According to DFT-r2SCAN, In₂VF₆ in P2₁/c has a distance between the nearest vanadium and fluorine atoms of 1.91 Å and a distance between the nearest indium and fluorine atoms of 2.25 Å.